Simulation summary

DFT (r2SCAN) gives Y₂ScO₃Br₃ (#12) a volumetric mass density of 4.59 g/cm^3 and a crystal binding energy relative to isolated atoms of 5.90 eV/atom. DFT (r2SCAN) predicts that MgZnCr₂O₈ (#12) has a volumetric mass density of 3.71 g/cm^3, an energy above the convex hull of competing phases of 0 meV/atom and a crystal binding energy relative to isolated atoms of 4.77 eV/atom. DFT (r2SCAN) gives IrGeAs (#31) a volumetric mass density of 11.03 g/cm^3, an energy above the convex hull of competing phases of 6 meV/atom and a crystal binding energy relative to isolated atoms of 5.03 eV/atom. DFT (r2SCAN) predicts that Zr₂Si₂AsTe (#139) has a volumetric mass density of 5.58 g/cm^3, an energy above the convex hull of competing phases of 37 meV/atom, a crystal binding energy relative to isolated atoms of 5.16 eV/atom and a Fermi-level density of states of 0.24 per eV per atom. DFT (r2SCAN) predicts that AgCdSb₂O₇ (#74) has a volumetric mass density of 6.97 g/cm^3, an energy above the convex hull of competing phases of 23 meV/atom and a crystal binding energy relative to isolated atoms of 3.90 eV/atom. DFT (r2SCAN) gives IrCu₄Zn (#65) a volumetric mass density of 11.55 g/cm^3, an energy above the convex hull of competing phases of 44 meV/atom, a crystal binding energy relative to isolated atoms of 4.06 eV/atom and a Fermi-level density of states of 0.37 per eV per atom. DFT (PBE) predicts that ZrCu₄Ga₂Al₆ (#71) has a volumetric mass density of 5.53 g/cm^3, an energy above the convex hull of competing phases of 72 meV/atom, a crystal binding energy relative to isolated atoms of 3.77 eV/atom and a Fermi-level density of states of 0.36 per eV per atom. DFT (r2SCAN) predicts that Th₂Cu₂In (#127) has a volumetric mass density of 10.33 g/cm^3, an energy above the convex hull of competing phases of -13 meV/atom, a crystal binding energy relative to isolated atoms of 4.72 eV/atom and a Fermi-level density of states of 0.76 per eV per atom.